Simulation summary

| compound | symmetry | system | theory | remark | result | measured |
|---|---|---|---|---|---|---|
| Ga3AsP2O12 | C2 | -0.8% biaxial strain in the (001) plane | DFT (r2SCAN) | - | volume 13.0 Å³/atom | - |
| A-type Gd2O3 | - | - | DFT (r2SCAN) | - | calculated band gap 4.15 eV | Gd2O3 (Ia-3): band gap = 5.6 eV |
| ordered SnS0.5Se0.5 | P4/mmm | +1.6% uniaxial strain along [100], other dimensions held | DFT-PBEsol | - | calculated band gap 0.00 eV | - |
| CuAu-ordered In0.5Ga0.5P | - | - | GFN1-xTB (tight binding) | - | lowest optical phonon at the zone centre (negative if imaginary) 69.18 cm⁻¹ | - |
| BaYCu2O5 | P4/mmm | - | DFT-PBE | - | volume 12.7 Å³/atom | - |
| InAg3Li4S4 | P-43m | - | DFT-PBE | doubtful | mean electronic relative permittivity 7.520; long-wavelength refractive index (mean over directions) 2.742 | - |
| willemite-II Si3N4 | - | -1.2% biaxial strain in the (111) plane | DFT-PBEsol | - | lattice constant a 6.417 Å; density 3.527 g/cm³; mean distance to the nearest neighbour 1.734 Å; shortest distance from N to its first shell of neighbours 1.732 Å; longest distance from N to its first shell of neighbours 1.743 Å; strain normal to the (111) plane 0.556 % | unstrained Si3N4 (P63/m): density = 3.2 g/cm³ (ceramic, hot-pressed, >95% Si3N4) |
| MgZnSn2O6 | R3 | at 6 GPa | DFT (r2SCAN) | - | hole mass (harmonic mean over directions) 2.005 m_e | - |